LiCo2O3 (P-3m1, no. 164) was studied in r²SCAN+U+rVV10, where its net moment equals 0.00 μB/atom. Within r2SCAN, Sc3NiSi3 (C2/m, no. 12) is found to have a net moment of 0.00 μB/atom. ScPtZn (Cmcm, no. 63) was studied in r2SCAN, where its net moment equals 0.00 μB/atom. Within r²SCAN+rVV10, Tl6InAs3 (P21/m, no. 11) is found to have a net moment of 0.00 μB/atom.